formula & space group & case & functional & remark & formation energy [eV] \\
\hline
Mg6Pd5Sn & C2/m, monoclinic & N(i)⁰, 24-atom host supercell, chemical potentials taken from the elemental phases & OFR2 & doubtful: it includes the strain energy of another functional's geometry & 0.5 \\
FrMnO6At & P312 & neutral Fr interstitial, 27-atom cell, from the pure elements & BEEF-vdW & not the ground state; doubtful: it includes the strain energy of another functional's geometry & -1.7 \\
MgPt3 & Cmmm, orthorhombic & Mg(Pt)⁰ (next to 4 Mg and 8 Pt), 32-atom simulation cell, Pt-rich chemical potentials & optB88-vdW & doubtful: it includes the strain energy of another functional's geometry & 1.7 \\
WCo4NiSi9 & R3m & neutral Si vacancy (site 2 of 9), 45-atom cell, from the pure elements & AM05 & doubtful: it includes the strain energy of another functional's geometry & 2.8 \\
Ba7Sb4O & C2/m, monoclinic & V(Sb)⁰ (8-fold site), 36-atom host supercell, chemical potentials taken from the elemental phases & r2SCAN+rVV10 & doubtful: it includes the strain energy of another functional's geometry & 4.0 \\
In5AlP4Sb2 & P3m1, trigonal & Al(Sb)⁰ (site 2 of 2), 36-atom host supercell, chemical potentials taken from the elemental phases & r2SCAN+D3(BJ)-ATM+SOC & doubtful: it includes the strain energy of another functional's geometry & 1.3 \\
CaMn6As4 & P-6m2, hexagonal & Ca(As)⁰ (9-fold site), 33-atom host supercell, chemical potentials taken from the elemental phases & r2SCAN & not the ground state & 4.6 \\
CaMg8Rh4 & C2/m, monoclinic & V(Mg)⁰ (next to 1 Ca, 5 Mg and 4 Rh), 26-atom host supercell, chemical potentials taken from the elemental phases & PET-OMAD-S (machine-learned potential) & - & 0.9 \\
W3CoB3 & Cmcm, orthorhombic & B(i)⁰, 42-atom host supercell, chemical potentials taken from the elemental phases & PET-OMat-S (machine-learned potential) & - & 3.5 \\
ordered Sr0.75Ca0.25SnO3 & Pm, monoclinic & V(O)⁰ (site 3 of 8), 40-atom host supercell, chemical potentials taken from the elemental phases & vdW-DF2 & doubtful: it includes the strain energy of another functional's geometry & 4.2 \\
MnZnFe4O8 & F-43m, cubic & V(O)⁰ (next to 3 Fe and 1 Mn), 28-atom host supercell, chemical potentials taken from the elemental phases & r2SCAN & doubtful & 3.6 \\
ordered PbS0.25Se0.75 & Imm2, orthorhombic & V(S)⁰, 32-atom host supercell, chemical potentials taken from the elemental phases & r2SCAN & doubtful: it includes the strain energy of another functional's geometry & 2.4 \\
YSc2ZrSb2 & I4mm & neutral Sb vacancy (next to 4 Sc, 4 Y and 1 Zr), 30-atom cell, from the pure elements & WC & doubtful: it includes the strain energy of another functional's geometry & 4.4 \\
In3PAs2 & P63mc, hexagonal & F(i)⁰, 36-atom host supercell, chemical potentials taken from the elemental phases & TPSS & doubtful: it includes the strain energy of another functional's geometry & -2.2 \\
La2Co3RuGe4 & P-4m2, tetragonal & V(Co)⁰ (site 2 of 3), 30-atom host supercell, chemical potentials taken from the elemental phases & PBEsol & - & 0.8 \\
ordered HfTaS2.5Se1.5 & P3m1, trigonal & S(Se)⁰ (site 2 of 3), 36-atom host supercell, chemical potentials taken from the elemental phases & LAK & doubtful: it includes the strain energy of another functional's geometry & -0.7 \\